Simulation summary

Mo₂Fe₃Co (#194) / r2SCAN / saturation magnetic polarisation Js 1.48 T / spin polarization at EF -24 %
Ca₂NiH₄ (#15) / r2SCAN / average electron effective mass 1.60 m₀